Calculated properties

Q: What does hybrid DFT (HSE06) give for Os_Mo defect in a free-standing 2H-MoSe2 monolayer (remark: such sites, shapes and spins missed their lab check)?
A: The total spin magnetisation (q = 0) is 0.0 Bohr magnetons, the shortest Os–Se bond length, charge state 0 is 2.42 Å, the Os Bader charge, charge state 0 is 0.26 e, the shortest Os–Se bond length, charge state -1 is 2.42 Å and the Os Bader charge, charge state -1 is 0.29 e.

Q: What does HSE06 on r2SCAN geometries give for an O atom (bonded to 2 In, 1 Ga and 1 Zn; 3.45 Å from the defect) at an O vacancy (charge 0; the missing O was bonded to 3 In and 1 Zn; nearest metals In at 1.9 Å, In at 2.0 Å, In at 2.4 Å, Zn at 2.7 Å and Ga at 3.6 Å) in amorphous In-Ga-Zn oxide (In:Ga:Zn = 4:1:1) (remark: such values missed their lab check; a learned potential made the glass; it may ionize in a larger cell)?
A: The ¹⁷O quadrupole coupling C_Q (eQV_zz/h) is 1.34 MHz.

Task: estimate the hybrid DFT (HSE06) result for O at an interstitial site in amorphous Ga-Zn oxide (Ga:Zn = 1:2 at. ratio) (site whose relaxed geometry at charge 0 is a peroxide anion, cation neighbors Zn at 1.92 and 2.08 Å for one O, Ga at 1.88 Å and Zn at 2.03 Å for its partner) (remark: a learned potential made the glass; not checked against measurements, and a related check on crystals missed; one site in one model; includes a lasting rearrangement of the glass).
Answer: (0/2−) thermodynamic transition level above the valence band edge 1.19 eV

Q: What does optB88-vdW//r2SCAN+rVV10 give for the reaction [CH2O]* + HfCp(NMe2)3 → NMe2* + [CH2O]Hf(C5H5)(NMe2)2* (HfCp(NMe2)3 = (cyclopentadienyl)tris(dimethylamido)hafnium) at a full inhibitor layer of trimethoxy(propyl)silane (bound by Si(nPr)(OMe)3 → SiC5H13O2* + CH2O* + ½ H2; 2.0 per nm²) on pristine W(110) (1.48 nm² supercell) (remark: not checked against measurements; from a constrained structure, not a true saddle)?
A: The TS energy relative to separated reactants is 1.93 eV and the activation barrier from the adsorbed state is 3.09 eV.

Task: estimate the r2SCAN+rVV10 result for the reaction N-H* + SiMe3(NEt2) → N-SiMe3* + HNEt2 (SiMe3(NEt2) = (diethylamino)trimethylsilane) on amorphous Si3N4 with 4.3 NH2 and 4.3 NH per nm² (1.16 nm² cell) (remark: one patch of a glass that a learned potential made; the slab has a lower form).
Answer: d_TS(H–N) of the bond formed in the reaction 1.05 Å, d_TS(Si–N) of the bond formed in the reaction 2.27 Å, d_TS(N–H) of the bond cleaved in the reaction 1.76 Å, d_TS(Si–N) of the bond cleaved in the reaction 1.93 Å, lower bound for the imaginary normal-mode frequency of the first-order saddle point 91 cm-1 and zero-point energy correction to the transition-state energy relative to the separated reactants 0.10 eV

Q: What does LAK ΔSCF on r2SCAN geometries give for a Ta atom (bonded to 5 N at 2.04 to 2.31 Å; 2.0 Å from the defect's centre; in the electrode's outer plane) at an O vacancy (2.0 Å into the amorphous Al2O3 from the electrode's outer plane) in a stack of TaN(001)/amorphous Al2O3/TaN(001) with an excess of 4.8 O atoms nm⁻² (remark: atoms' shifts narrowly missed their lab check; one small model of the interface; the stack has a lower, rebuilt form; a lower structure may be missing)?
A: The Ta 4f core-level shift relative to the same atom in the defect-free structure is -0.73 eV.

Q: What does ωB97M-V//ωB97X-D3(BJ) give for the gas-phase ion-pair formation e⁻ + AlMe2(NEt2) → AlMe2⁻ + NEt2⁺ (rearranged) + e⁻ (remark: not checked against measurements)?
A: The thermochemical reaction threshold ΔE(0 K) is 8.27 eV.

Task: estimate the r2SCAN+rVV10 result for wurtzite GaN with Y on 33.3% of the cation sites ((0001) film at -3% biaxial strain, one quasi-random Ga32Y16N48 cell, uniform polarization reversal through the layered hexagonal structure).
Answer: ½ΔP on switching, c-axis component 122.1 μC/cm², average displacement of the anions with respect to the cations 1.355 Å and effective charge per anion over the polarisation reversal path -2.89 e